Computed values

Compound  Case  Theory  Remark  Longitudinal acoustic velocity along c (open circuit) [km s⁻¹]
wurtzite GaN containing 8.33 at.% boron relative to total cations  (0001) film at 0% biaxial strain, one quasi-random Ga44B4N48 cell  DFT-LDA  not checked against measurements  8.32
wurtzite ZnO containing 8.33 at.% calcium relative to total cations  (0001) film at +1% biaxial strain, one quasi-random Zn44Ca4O48 cell  r2SCAN meta-GGA  not checked against measurements  6.05
wurtzite AlN with B on 16.7% of the cation sites  (0001) film at -1% biaxial strain, one quasi-random Al40B8N48 cell  r2SCAN meta-GGA  not checked against measurements  11.04
wurtzite GaN with Sc on 41.7% of the cation sites, with the dopants filling adjacent basal planes in turn  stress-free, Ga28Sc20N48 cell  HSE06 hybrid DFT  not checked against measurements  7.58
wurtzite AlN with Sr on 4.17% of the cation sites and Zr on 4.17% of the cation sites  stress-free, one quasi-random Al44Sr2Zr2N48 cell  r2SCAN+rVV10  -  10.09
wurtzite-type AlN with calcium substituted on 16.7% and hafnium on 16.7% of the cation sites  stress-free, one quasi-random Al32Ca8Hf8N48 cell  DFT-LDA  -  7.17
wurtzite GaN in which Ca replaces 12.5% of the cations and 4.17% of the N sites are left vacant for charge compensation  stress-free, one quasi-random Ga42Ca6N46 cell  HSE06 hybrid DFT  not checked against measurements  7.23
wz-AlN with Y on 16.7% of all cation sites, ordered into alternate cation layers along c  stress-free, Al40Y8N48 cell  r2SCAN+rVV10  -  9.42
wurtzite AlN with In on 25% of the cation sites, with the dopants confined to every second basal plane  stress-free, Al36In12N48 cell  DFT-LDA  -  9.00
wurtzite Al0.67Sc0.33N with Mg on 8.33% of the cation sites and Si on 8.33% of the cation sites  stress-free, one quasi-random Al24Sc16Si4Mg4N48 cell  DFT-LDA  -  8.27
wurtzite AlN containing 16.7 at.% lanthanum relative to total cations  (0001) film at +1% biaxial strain, one quasi-random Al40La8N48 cell  r2SCAN meta-GGA  not checked against measurements  8.65
wurtzite GaN containing 4.17 at.% boron relative to total cations  (0001) film at 0% biaxial strain, one quasi-random Ga46B2N48 cell  DFT (PBEsol)  not checked against measurements  8.08